DFT results

Y3Pt3Al8 [C2/m, no. 12] | r2SCAN | Y 4d orbital occupancy per atom 2.2 | normalized first moment of the occupied Y 4d projected density of states about EF -2.66 eV | Pt 5d orbital occupancy per atom 9.0 | normalized first moment of the occupied Pt 5d projected density of states about EF -4.13 eV | Al 3p orbital occupancy per atom 2.2 | normalized first moment of the occupied Al 3p projected density of states about EF -3.52 eV